Calculated properties

Task: estimate the r2SCAN-D4/SMD//B3LYP-D4 result for the aqueous GeF₃-OSiH₃ + H₃PO₄ reaction (Ge–O cleavage, SiGe oxide cluster model) (3 further explicit waters, etchant at 1 mol/L, associative path) (remark: this method missed its lab check).
Answer: relative Gibbs energy of intermediate 1 (adduct, 25 °C, separated reactants = 0) -36.7 kJ mol⁻¹, ΔG(separated reactants → transition state 2) for forming the Ge–O bond at 25 °C -26.2 kJ mol⁻¹, Gibbs free energy of the second intermediate (adduct) relative to the separated reactants at 25 °C -62.4 kJ mol⁻¹, ΔG(separated reactants → adduct IM3) at 25 °C -55.1 kJ mol⁻¹, Gibbs free energy change at 25 °C from the separated reactants to transition state 4 (H-transfer step) -46.8 kJ mol⁻¹ and G_rel of the 4th intermediate (adduct, 25 °C, separated reactants as reference) -47.7 kJ mol⁻¹

Task: estimate the ωB97M-V/C-PCM//B3LYP-D4 result for acid attack by aqueous H₃O⁺ on the silicon nitride model cluster Si(NH₂)₂(OH)-NH₂ with hydrolysis of its Si–N bond (3 further explicit waters, etchant at 1 mol/L, associative path) (remark: this method missed its lab check; a structure keeps a stray imaginary mode).
Answer: relative Gibbs energy of intermediate 1 (adduct, 25 °C, separated reactants = 0) -28.0 kJ mol⁻¹

Task: estimate the r2SCAN-D4/SMD//B3LYP-D4 result for the oxidation of the Si-Si linkage in SiH₂(OH)-Si(SiH₃)₃ (a molecular model of silicon) in aqueous media with H₂O₂ as the oxidant (3 further explicit waters, etchant at 1 mol/L, multistep oxidation) (remark: this method missed its lab check; a structure keeps a stray imaginary mode).
Answer: relative Gibbs energy of intermediate 1 (adduct, 25 °C, separated reactants = 0) 54.1 kJ mol⁻¹

Task: estimate the r2SCAN-D4/SMD//B3LYP-D4 result for the aqueous oxidation of the In-N bond of In(OH)2(H2O)-NH2 (a cluster model of InN) by Br2 (3 further explicit waters, etchant at 1 mol/L, multistep oxidation) (remark: this method missed its lab check; includes the metal's uptake of water; the metal may hold too few waters).
Answer: Gibbs energy of the first intermediate relative to the separated reactants (with the bond whole and no new group other than water on the metal, 25 °C) -22.7 kJ/mol, Gibbs energy of the second intermediate relative to the separated reactants (with the bond whole and no new group other than water on the metal after the oxidant has split, 25 °C) -28.1 kJ/mol, Gibbs free energy of TS3 (In-Br bond formation) relative to the separated reactants at 25 °C -3.4 kJ mol⁻¹, Gibbs energy of the third intermediate relative to the separated reactants (with the bond whole and a new group other than water on the metal after the oxidant has split, 25 °C) -42.7 kJ/mol, Gibbs free energy change at 25 °C on going from the separated reactants to transition state 4 (breaking of the In-N bond) -13.0 kJ mol⁻¹ and ΔG(separated reactants → product complex) at 25 °C -64.7 kJ mol⁻¹